First-principles data

La2NiGaO6 in P21/c was studied in r2SCAN+U, where its hole mass (at 11° from the normal to the ab plane) equals 0.52 m_e, its hole mass (at 11° from a) equals 1.8 m_e and its hole mass (along b) equals 2.2 m_e.

Sr2SiS4 in P21/m was studied in r2SCAN, where its hole mass (along b) equals 0.57 m_e, its hole mass (at 30° from the normal to the ab plane) equals 2.2 m_e and its hole mass (at 30° from a) equals 22 m_e.

Tl3CoBr5 in I4/mcm was studied in r2SCAN+U+rVV10, where its hole mass (in the ab plane) equals 1.2 m_e and its hole mass (along c) equals 6.8 m_e.

C15H21Br3 in R3 was studied in r2SCAN+rVV10, where its hole mass (in the ab plane) equals 11 m_e and its hole mass (along c) equals 9.1 m_e.